First-principles data

[HISS] O_i near the SiO₂/4H-SiC interface on the polar c-plane faces, 0.7 Å into the amorphous SiO2 from interface 1, the Si face, (0001), of 4H-SiC against SiO2, bonded to 1 C + 1 Si at charge +2, bonded to 1 Si at charge -2 (remark: one site in one model; shallow levels aren't counted): lowest-formation-energy charge state with the Fermi level at the valence band edge of 4H-SiC = 2 e, lowest-formation-energy charge state at the 4H-SiC conduction band minimum = 0.00 e
[HISS] V_O–N complex near the Al₂O₃/4H-SiC(0001) interface, 0.8 Å into the amorphous Al₂O₃ from interface 1, the Si face (0001) of 4H-SiC against Al₂O₃ (remark: one site in one model; shallow levels aren't counted; includes a wider rearrangement of the stack): lowest-formation-energy charge state with the Fermi level at the valence band edge of 4H-SiC = 0.00 e, lowest-formation-energy charge state at the 4H-SiC conduction band minimum = -1 e